At the r2SCAN+rVV10 level, a film of LaRhO3 (100) [Pnma] on K2Se (110) [Fm-3m] shows a work of separation W_sep of 1.03 J/m2, a minimum atom–atom distance between film and substrate of 2.53 Å and an interface dipole of 1.63 eV.
According to r2SCAN+rVV10, Sb (0001) bonded to ZnWO4 (010) (remark: this method failed a lab check: a work of adhesion's change between two substrates) has a work of separation W_sep of 0.36 J/m2 and a work of adhesion (limited to the metal's work of cohesion) of 0.36 J/m2.
At the r2SCAN+rVV10 level, a film of Ni3N (0001) [P6_322] on CoGa3 (111) [P4_2/mnm] shows a work of separation W_sep of 3.39 J/m2, a minimum atom–atom distance between film and substrate of 2.23 Å and a work function difference (Ni3N minus CoGa3) of 1.04 eV.
At the r2SCAN+rVV10 level, a film of Co2MnGa (100) [Fm-3m] on PtP2 (100) [Pa-3] (remark: this method failed a lab check: work of separation) shows a work of separation W_sep of 4.16 J/m2.
At the r2SCAN+rVV10 level, a film of W5Si3 (101) [I4/mcm] on Ta2O5 (100) [C2/c] (remark: this method failed a lab check: work of separation) shows a work of separation W_sep of 1.85 J/m2.
At the r2SCAN+rVV10 level, P21/m HfS3(001) on Fm-3m K2SnCl6(110) shows a work of separation W_sep of 0.16 J/m2, a minimum atom–atom distance between film and substrate of 3.46 Å and an interface dipole of 0.00 eV.
According to r2SCAN+rVV10, CuZn (110) bonded to Si-terminated W5Si3 (110) has a work of separation W_sep of 2.58 J/m2, a work of adhesion (limited to the metal's work of cohesion) of 2.58 J/m2, a contact angle θ of 53 deg and an interlayer distance at the interface of 1.66 Å.
At the r2SCAN+rVV10 level, a film of MoSi2 (001) [I4/mmm] on Ca4Sb2O (001) [I4/mmm] (remark: this method failed a lab check: work of separation) shows a work of separation W_sep of 1.07 J/m2.
At the r2SCAN+rVV10 level, Al3Sc (111) bonded to NbB (010) shows a work of separation W_sep of 3.65 J/m2, a work of adhesion (limited to the metal's work of cohesion) of 3.00 J/m2, a contact angle θ of 0 deg and an interlayer distance at the interface of 2.03 Å.
At the r2SCAN+rVV10 level, a film of PbF2 (111) [Fm-3m] on BaBr2 (001) [Pnma] shows a work of separation W_sep of 0.56 J/m2, a minimum atom–atom distance between film and substrate of 2.50 Å and an interface dipole of 0.00 eV.
According to r2SCAN+rVV10, a film of Mo (111) [Im-3m] on Ca (111) [Fm-3m] has a work of separation W_sep of 2.27 J/m2, a minimum atom–atom distance between film and substrate of 2.85 Å and a work function difference (Mo minus Ca) of 0.87 eV.
According to r2SCAN+rVV10, Ga (010) bonded to V-terminated VB2 (0001) has a work of separation W_sep of 3.99 J/m2, a contact angle θ of 0 deg and an interlayer distance at the interface of 2.01 Å.